DFT results

Within r2SCAN, Cu at the Σ3 (111)[1-10] symmetric tilt grain boundary (coherent twin) in fcc Ir (substituting for Ir, 3.12 solute atoms per nm²) is found to have a shortest Cu-Ir distance of 2.71 Å, a Bader charge of the Cu solute of 0.38 e and an expansion normal to the boundary, relative to the clean one of -0.04 Å.

Within RPBE, interstitial C at the coincidence interface of RuAl(110) with Si-terminated 3C-SiC(111) (1 solute per 1.64 nm², 13:20 surface unit cell match, twist angle 16.1°, SiC strain 0.8% and -1.3%) (remark: the same calculation in r2SCAN missed its lab check; an idealized interface, with no sites tried inside the SiC; includes a transfer of charge that parted faces wouldn't have) is found to have a Rice-Wang change in the work of separation per solute atom (negative if embrittling) (solute on the SiC fracture surface) of -0.76 eV.

Within RPBE//r2SCAN+rVV10, the reaction O-Hf(NEtMe)3* + O → O-Hf(NEtMe)2(NMeCHMe)* + OH (hydrogen abstraction by a radical; following O-H* + Hf(NEtMe)4 → O-Hf(NEtMe)3* + HNEtMe; the grafted Hf is bonded to one O and one OH of the surface) on α-cristobalite SiO2(101) with 4.9 single silanols per nm² (1.63 nm² cell) (remark: not checked against measurements) is found to have a reaction energy (from the separated reactants to the separated products) of -0.83 eV.

Within LAK + Boltzmann transport with a constant mean free path, BaZn5 [Cmcm] (r2SCAN structure, axes c < b < a) (remark: the same calculation in r2SCAN missed its lab check) is found to have an apparent carrier density from the size of the mean Hall coefficient at 295 K of 1.74 ×10²² cm⁻³ and a Hall mobility at 295 K per nm of mean free path of 1.84 cm²/(V s).

Within r2SCAN+rVV10, perovskite SrTiO3:Ba (4 Ba_Sr per 8 f.u.) (one quasi-random cell, (001) film at +1% biaxial strain, space group Ama2) (remark: not checked against measurements; for one orientation of the dopants) is found to have a largest displacement of O from its ideal site of 0.07 Å.

Within PW6B95-D3(BJ)//ωB97X-D3(BJ), the gas-phase reaction Hf(N(CH3)2)3Cp + Si(NH2)4 → Hf(NHSi(NH2)3)(N(CH3)2)3 + CpH (second reactant: a molecular model of an amino group; surface modeled: silicon nitride) (remark: not checked against measurements; another of the model's groups binds in the highest saddle, which may lie too low) is found to have an activation enthalpy at 298 K (from separated reactants, singlet path) of 68.0 kJ/mol.

Within r2SCAN+rVV10, the ligand transfer F* + Si(CH3)4 → CH3* + SiF(CH3)3, which hands CH3 to a top Hf atom (originally bonded to 5 F and 3 O) on F-terminated m-HfO2(-111) (18.3 F nm⁻²) (cell area 1.31 nm²) (remark: this method missed its lab check on barriers; a higher saddle may lie on the way; other bonds change too; the product has a lower form; the starting site has a lower form; the surface is metastable, as it has a lower form) is found to have an overall barrier (largest rise from any state to a later one, desorption included) of 1.91 eV.

the aqueous cleavage of the Si-N bond of Si(NHSiH3)(OSiH3)(OH)-NHSiH3 (a cluster model of silicon oxynitride) by water (3 further explicit waters, in pure water, associative path) was studied in ωB97M-V/C-PCM//B3LYP-D4 (remark: this method missed its lab check; ωB97M-V's Si-N barriers are far below those from measured etch rates), where its Gibbs energy barrier at 25 °C (largest rise from the reactants or any minimum reached first) equals 94.4 kJ/mol and its log10 of the Eyring rate per bond in s⁻¹ (25 °C, in pure water) equals -3.7.